Q: What does ωB97X-D3(BJ) give for the gas-phase reaction Rh(C5H4CH3)(C6H8) + PH3 → Rh(PH2)(C6H8) + C5H5CH3 (MeCpH: 1-methylcyclopentadiene, chd: 1,3-cyclohexadiene)?
A: The length of the newly formed Rh–P bond in the first product is 2.25 Å, the MBO(Rh–P) for the new bond in the first product is 1.09, the q_Hirshfeld(Rh) in product 1 is 0.24 e, the distance between the newly bonded H and C atoms in the second product is 1.11 Å and the Mayer bond order between the newly bonded H and C atoms in the second product is 0.92.